Calculated properties

Co2Ta9S6 (P-62m), dilute Hf solute; r2SCAN (remark: it replaces Ta; with a chemical potential of -0.36 eV for the replaced atom); solution energy E_sol (elemental solute reference): -1.06 eV
boron carbide (B13C2), dilute-limit Te incorporation; r2SCAN (remark: it replaces B; with a chemical potential of -0.02 eV for the replaced atom); solution energy E_sol (elemental solute reference): 2.70 eV
Nb4AlC3 MAX phase, dilute-limit Sb incorporation; r2SCAN (remark: it replaces Al; with a chemical potential of -0.49 eV for the replaced atom); solution energy E_sol (elemental solute reference): 0.34 eV
Co2FeSi (#225), dilute-limit Sr incorporation; r2SCAN (remark: it replaces Fe; with a chemical potential of -0.68 eV for the replaced atom); solution energy E_sol (elemental solute reference): 4.10 eV